* orthorhombic HfSi [#62], (011) slab, outer planes as cut: Si2/Si2/Hf2/Hf2 at depths of 0.0/0.7/1.5/2.2 Å, axes: 6.9 × 3.8 × 5.2 Å: rev-vdW-DF2 (remark: not checked against measurements) work function 5.2 eV
* a-InGaZnO (In:Ga:Zn = 3:1:2), O atom (bonded to 3 In and 1 Ga at 1.85 to 2.36 Å), defect-free, melt-quenched sample 3: LAK on r2SCAN geometries (remark: such values missed their lab check; a learned potential made the glass) ¹⁷O C_Q -3.89 MHz